Calculated properties

* near-interface oxygen interstitial in a-HfO2/ML-WSe2, 0.2 Å into the monolayer WSe2 from interface 1, bonded to 1 Hf + 1 Se at charge 0, bonded to 3 Hf at charge -2: r²SCAN+rVV10 (remark: one site in one model; one charge is only metastable; the defect moves or rebonds away from this site; not converged with the cell's size; its depth differs with its charge; the same calculation in HSE06 missed its lab check) trap energy above the valence band of 1L WSe2, 0/-2 transition -0.43 eV, trap energy above the valence band of 1L WSe2, -1/-2 transition -1.69 eV
* a Se vacancy with added F near the interface of amorphous Al2O3 on monolayer WSe2, 1.6 Å into the monolayer WSe2 from interface 1: HSE06+D3(BJ) (remark: one site in one model; one charge is only metastable; includes a wider rearrangement of the stack; this method missed its lab check) trap energy above the valence band of 1L WSe2, 0/-1 transition -0.22 eV
* V_N near the h-BN/1L-WSe2 interface, 1.9 Å into the h-BN from interface 1: TASK (remark: one site in one model; one charge is only metastable; includes a wider rearrangement of the stack; the same calculation in HSE06 missed its lab check) trap energy above the valence band of 1L WSe2, +1/0 transition 1.66 eV